r2SCAN+rVV10 gives the reaction Hf-N-H* + TiCl4 → Hf-N-TiCl3* + HCl (next cycle's ligand exchange; following N-H* + HfCl4 → N-HfCl3* + HCl and then N-HfCl3* + NH3 → N-HfCl2(NH2)* + HCl and then N-HfCl2(NH2)* + NH3 → N-HfCl(NH2)2* + HCl and then N-HfCl(NH2)2* + NH3 → N-Hf(NH2)3* + HCl; the grafted Hf is bonded to one N and two NH2 of the surface) on β-Si<sub>3</sub>N<sub>4</sub>(0001) surface with 6.0 NH<sub>2</sub>/nm² and 6.0 NH/nm² (1.50 nm² slab cell) (remark: the saddle covers only a later part of the step; the saddle may be that of another motion) a TS distance between the Ti and N atoms that become bonded of 1.86 Å, a TS bond length of the N–H bond that is cleaved of 2.39 Å, a TS bond length of the Ti–Cl bond that is cleaved of 4.94 Å and a lower-bound estimate of the transition structure's imaginary frequency of 316 cm^-1. r2SCAN+rVV10 gives the reaction Ti(NMe2)4 → Ti(NMe2)3* + NMe2* (dissociative adsorption) on adsorbate-free Au(111) (1.16 nm² slab cell) a TS bond length of the Ti–N bond that is cleaved of 3.07 Å and a lower-bound estimate of the transition structure's imaginary frequency of 35 cm^-1.